{"formula": "TeO2", "sg": "I4_1/a", "lab value": "TeO2 (α, P41212): optical gap = 3.75 eV", "xc": "DFT-PBEsol", "theoretical band gap [eV]": 2.28}
{"formula": "CuAu-ordered Ga2SbAs", "sg": "P-4m2", "lab value": "GaAs0.5Sb0.5 (alloy, F-43m): band gap = 0.81 eV", "xc": "G0W0 with spin-orbit coupling", "theoretical band gap [eV]": 0.51}
{"formula": "Mg3Ni4MnO8", "sg": "I4/mmm", "xc": "r²SCAN+U", "theoretical band gap [eV]": 1.80}
{"formula": "MnAlSi62", "sg": "R3m", "xc": "r²SCANh", "theoretical band gap [eV]": 0.33}